DFT results

hybrid DFT (HSE06) predicts that CeTh3O8 (space group R-3m) has a volume of 14.1 Å³/atom. r²SCAN+rVV10 predicts that P2 S6 Sn1 Tl2 (space group P-3m1) has a volume of 24.1 Å³/atom.